Computed values

The (0001) surface of Ta2WCo9 (space group R-3m) (12.3 Å film) was studied in MACE-MPA-0 (machine-learned potential), where its surface energy γ equals 2.56 J m⁻².
The (11-20) surface of In2Ga2AlSb5 (space group R3m) (9.0 Å film) was studied in PET-MAD-S 1.6 (machine-learned potential), where its surface energy γ equals 0.51 J m⁻².
the TiAl4(11-20) surface (space group #166) (7.3 Å thick film) was studied in EAM (force field), where its surface energy γ equals 0.99 J m⁻².
Within PBE, the CuNbO3(100) surface (space group #12) (7.6 Å thick film) is found to have a surface energy γ of 0.33 J m⁻².
Within PET-MAD-S 1.6 (machine-learned potential), the InBSb2(11-20) surface (space group #156) (8.1 Å thick film) is found to have a surface energy γ of 0.25 J m⁻².
the LaRhSi3(100) surface (space group #107) (6.4 Å thick film) was studied in PBEsol, where its surface energy γ equals 1.35 J m⁻².
Within PBE, the Zn2GeO4(110) surface (space group #122) (10.1 Å thick film) (remark: doubtful: it includes the strain energy of another functional's geometry) is found to have a surface energy γ of 0.85 J m⁻².
the D019 MoCo3(0001) surface (space group #194) (6.1 Å thick film) was studied in EAM (force field), where its surface energy γ equals 1.83 J m⁻².